{"compound": "tetragonal Ag1 Ga1 Mg2 Te4", "space_group": "I-42m", "system": "Si_Ga", "method": "the study of a defect in HSE06 (with r²SCAN+rVV10's lattice and size correction)", "Si's donor level below the conduction-band bottom, by HSE06 [eV]": 0.53, "defect's acceptor level by HSE06, above the valence-band top [eV]": 1.81, "defect's deepest level by HSE06, from the nearer band edge [eV]": 0.53}
{"compound": "CuBe2AlTe4", "space_group": "I-42m", "system": "Si on Al's site", "method": "the study of a defect in HSE06 (with r²SCAN+rVV10's lattice and size correction)", "Si's donor level below the conduction-band bottom, by HSE06 [eV]": 0.84, "defect's acceptor level by HSE06, above the valence-band top [eV]": 1.69, "defect's deepest level by HSE06, from the nearer band edge [eV]": 0.84}